SnSi3Ge4 [R3m]
functional: PET-MAD-S 1.6 (machine-learned potential)
formation energy per atom: 0.06 eV atom⁻¹

Au2PdSn [I-4m2]
functional: DFT-PBEsol
calculated energy gap: 0.00 eV

TiNb5W2Al4 [I4mm], +3.6% shear strain between [110] and [001]
functional: DFT-HSE06
calculated energy gap: 0.00 eV

ErFe2Si2 [I4/mmm], +1% biaxial strain in the (001) plane
functional: DFT-PBEsol
cell parameter a: 3.927 Å
crystal density: 7.688 g cm⁻³
average nearest-neighbor distance ⟨dNN⟩: 2.407 Å
d_min(Fe–first shell): 2.248 Å
distance from Fe to its farthest first-shell neighbor: 2.248 Å
experiment: unstrained ErFe2Si2 (ThCr2Si2 type, I4/mmm): a = 3.889, c = 9.899 Å

Te4AsP3Se2 [Cm]
functional: HSE06+D3(BJ)
remark: doubtful: it includes the strain energy of another functional's geometry
E_mix (ref. Te2As2Se and Te2P2Se, both R-3m): 5.174 meV atom⁻¹

LaCuPdAu [Pmmm]
functional: DFT-PBEsol
frequency of the lowest Γ-point optical mode (negative values denote imaginary frequencies): -30.10 cm^-1

WB2 [R-3m]
functional: DFT (LDA)
mean density of states in a window of roughly ±0.2 eV centred on EF: 0.299 states/eV per atom

Ga4P2AsSb [I-42m]
functional: rVV10
remark: doubtful: it includes the strain energy of another functional's geometry
formation energy per atom: -0.27 eV atom⁻¹